Formula; Symmetry; Functional; Shear modulus μ [GPa]; Young's modulus E [GPa]; Poisson's coefficient ν; Density [g/cc]; Bulk modulus under hydrostatic loading [GPa]; Universal elastic anisotropy (AU)
LaHf2Ni9; R-3m; r²SCAN; 68.8; 182; 0.32; 10.4; 171; 0.22
Ba3YMg4; P4/mmm; r²SCAN; 13.8; 34.0; 0.23; 3.30; 21.0; 1.9